Mg$_{0.25}$Zn$_{0.75}$GeAs$_2$ in I$\bar{4}$2d, disordered solid solution by DFT-HSE06 => energy gap to the conduction band edge at the zone-boundary point k = (0.5, 0.5, 0) 1.43 eV
ThCr2Si2-type PrNi2As2 in I4/mmm, (001) surface, ending in As over 2 Ni by DFT-r2SCAN => WF 4.87 eV
Ba2VSe4 in P21/m, (010) surface, ending in Se over Ba2VSe2 by r2SCAN+rVV10 => WF 4.29 eV
Li2SnSe3 in Cc, interstitial Se by r2SCAN+rVV10 with HSE06 band edges => number of singly occupied orbitals in the +2 charge state 0.00, number of singly occupied orbitals in the +1 charge state 1, number of singly occupied orbitals in the 0 charge state 0.00, number of singly occupied orbitals in the -2 charge state 0.00
Rh$_{1.5}$Al$_{0.5}$O$_3$ in R$\bar{3}$c, disordered solid solution by DFT-r2SCAN => energy of mixing 37.5 meV/atom, mixing enthalpy interaction parameter 0.500 eV per shared site, density 7.10 g/cm3, departure of the cell volume from Vegard's law (positive if larger) 0.6 %
TbErAg$_2$Se$_4$ in Cmm2, Tb vacancy defect ($\mathrm{Vac_{Tb}}$) by r2SCAN with HSE06 band edges (remark: further charges may be stable) => number of unpaired electrons outside 4f shells in charge state +1 0.00, number of unpaired electrons outside 4f shells in charge state -2 1, number of unpaired electrons outside 4f shells in charge state -3 0.00
CoSc$_7$Br$_{12}$ in R$\bar{3}$ by r2SCAN+rVV10 => d$_{NN}$(Co–Sc) 2.39 Å, d$_{NN}$(Sc–Br) 2.66 Å
Sr$_2$GaMoO$_6$ in P2$_1$/c, single Ga ↔ Mo site swap, charge: 0 by r2SCAN+U => antisite pair formation energy (nearby sites) 0.44 eV